DFT results

crystal & space group & case & theory & remark & result \\
\hline
AgBC4N4 & P-43m & Pt substituting for Ag, 1 in 4 & hybrid DFT (HSE06) & doubtful & calculated widest band gap in the vicinity of the Fermi level 2.687 eV \\
triclinic Ga$_{3}$In$_{5}$Te$_{3}$Se$_{5}$ & P1 & - & mTASK & - & calculated widest band gap in the vicinity of the Fermi level 1.460 eV; calculated HOMO-LUMO energy gap ΔE$_{HL}$ 1.460 eV \\
monoclinic In$_{4}$ScY$_{3}$N$_{8}$ & Cm & - & hybrid DFT (HSE06) & - & calculated widest band gap in the vicinity of the Fermi level 2.114 eV; calculated HOMO-LUMO energy gap ΔE$_{HL}$ 2.114 eV \\
triclinic CdGe$_{2}$O$_{5}$ & P$\bar{1}$ & gold incorporated on the cadmium sublattice ($\mathrm{Au_{Cd}}$), 1 in every 4 substituted & hybrid DFT (HSE06) & - & calculated widest band gap in the vicinity of the Fermi level 2.321 eV; calculated HOMO-LUMO energy gap ΔE$_{HL}$ 2.321 eV; total spin magnetic moment of the cell 1 μB; max. atomic spin moment m$_{s}$ 0.568 μB \\